Simulation summary

With GGA-PBEsol, we obtain for MgTaGe in P4/nmm, No. 129 a resistivity times mean free path, ρλ (along c) of 83.13 10⁻¹⁶ Ω m². With r²SCAN, we obtain for CaTaIr in P4/nmm, No. 129 a resistivity times mean free path, ρλ (along c) of 66.33 10⁻¹⁶ Ω m². With GGA-PBEsol, we obtain for LaCoGe3 in I4mm, No. 107 a resistivity times mean free path, ρλ (along c) of 17.62 10⁻¹⁶ Ω m². With GGA-PBEsol, we obtain for TaV5 in P-3m1 a resistivity times mean free path, ρλ (along c) of 4.476 10⁻¹⁶ Ω m², a Poisson's ratio (Hill average) of 0.391, a longitudinal speed of sound in a polycrystal of 5.431 km/s, a transverse speed of sound in a polycrystal of 2.300 km/s and an elastic Debye temperature of 322.8 K. Calculations on Ti4AuZn in P4/mmm, No. 123 with r²SCAN yield a resistivity times mean free path, ρλ (along c) of 19.37 10⁻¹⁶ Ω m². Calculations on SrMg2Ag3 in P6/mmm, No. 191 with r²SCAN yield a resistivity times mean free path, ρλ (along c) of 7.772 10⁻¹⁶ Ω m². Calculations on MgCuIn in I4mm with GGA-PBEsol yield a resistivity times mean free path, ρλ (along c) of 32.80 10⁻¹⁶ Ω m². Calculations on ScHfAu4 in P4/mmm, No. 123 with r²SCAN yield a resistivity times mean free path, ρλ (along c) of 144.0 10⁻¹⁶ Ω m². Calculations on LaYCu2Ga2 in P-3m1, No. 164 with r²SCAN yield a resistivity times mean free path, ρλ (along c) of 16.57 10⁻¹⁶ Ω m². With r²SCAN, we obtain for YIr2B2C in I4/mmm, No. 139 a resistivity times mean free path, ρλ (along c) of 15.91 10⁻¹⁶ Ω m². With GGA-PBEsol, we obtain for Mg4AgAl in I422 a resistivity times mean free path, ρλ (along c) of 11.87 10⁻¹⁶ Ω m². Calculations on CaSc2AlO in P4/mmm with r²SCAN yield a resistivity times mean free path, ρλ (along c) of 26.61 10⁻¹⁶ Ω m². With GGA-PBEsol, we obtain for TaAl2 in P4/nmm, No. 129 a resistivity times mean free path, ρλ (along c) of 13.43 10⁻¹⁶ Ω m². With r²SCAN, we obtain for Ta3Pd2 in I4/mmm, No. 139 (lattice fixed to that of V3Pd2) a resistivity times mean free path, ρλ (along c) of 20.76 10⁻¹⁶ Ω m². With r²SCAN, we obtain for La2Al2Se in R-3m, No. 166 a resistivity times mean free path, ρλ (along c) of 30.82 10⁻¹⁶ Ω m². With GGA-PBEsol, we obtain for Y3AlN in Pm-3m, No. 221 (+0.8% equibiaxial strain in (111)) a resistivity times mean free path, ρλ (along c) of 22.43 10⁻¹⁶ Ω m², an energy relative to the unstrained cell of 1.723 meV/atom and a mean in-plane stress, positive in tension of 1.604 GPa. With r²SCAN, we obtain for ScRh3B2 in P6/mmm, No. 191 (lattice fixed to that of YRh3B2) a resistivity times mean free path, ρλ (along c) of 5.982 10⁻¹⁶ Ω m². Calculations on Mg2YAg3 in P4/mmm, No. 123 (lattice fixed to that of Mg2YPd3) with r²SCAN yield a resistivity times mean free path, ρλ (along c) of 12.86 10⁻¹⁶ Ω m². Calculations on zirconium nitride in P-62m, No. 189 with r²SCAN yield a resistivity times mean free path, ρλ (along c) of 7.285 10⁻¹⁶ Ω m². With r²SCAN, we obtain for Ca2Pd3Cu in R-3m, No. 166 a resistivity times mean free path, ρλ (along c) of 15.31 10⁻¹⁶ Ω m². Calculations on LaZr2Ga2 in I4/mmm, No. 139 with r²SCAN yield a resistivity times mean free path, ρλ (along c) of 9.922 10⁻¹⁶ Ω m². Calculations on CaCu2Sn in R-3m, No. 166 (lattice fixed to that of CaPd2Sn) with GGA-PBEsol yield a resistivity times mean free path, ρλ (along c) of 54.02 10⁻¹⁶ Ω m². Calculations on SrCuIn3 in I4mm (on the lattice of LaCuIn3) with GGA-PBEsol yield a resistivity times mean free path, ρλ (along c) of 13.88 10⁻¹⁶ Ω m². Calculations on CaPdPtGe2 in I-4m2, No. 119 with r²SCAN yield a resistivity times mean free path, ρλ (along c) of 13.02 10⁻¹⁶ Ω m². With r²SCAN, we obtain for MoCu2 in P4/mmm, No. 123 a resistivity times mean free path, ρλ (along c) of 6.062 10⁻¹⁶ Ω m². With r²SCAN, we obtain for Sr2Cu3Ge in R-3m (on the lattice of Sr2Pd3Ge) a resistivity times mean free path, ρλ (along c) of 10.96 10⁻¹⁶ Ω m². Calculations on CaAgCu in P4/nmm (on the lattice of CaMgCu) with GGA-PBEsol yield a resistivity times mean free path, ρλ (along c) of 37.98 10⁻¹⁶ Ω m². With r²SCAN, we obtain for LaZn2Al2 in I4/mmm, No. 139 a resistivity times mean free path, ρλ (along c) of 21.73 10⁻¹⁶ Ω m². With r²SCAN, we obtain for Cu5Mg in R32, No. 155 a resistivity times mean free path, ρλ (along c) of 7.914 10⁻¹⁶ Ω m². With GGA-PBEsol, we obtain for Sr3ZnIn2 in P4/mmm (on the lattice of Sr3MgIn2) a resistivity times mean free path, ρλ (along c) of 16.38 10⁻¹⁶ Ω m². Calculations on LaScSi in P4/nmm with GGA-PBEsol yield a resistivity times mean free path, ρλ (along c) of 10.87 10⁻¹⁶ Ω m². Calculations on CaIn2Sn2 in P-3m1, No. 164 with r²SCAN yield a resistivity times mean free path, ρλ (along c) of 78.56 10⁻¹⁶ Ω m².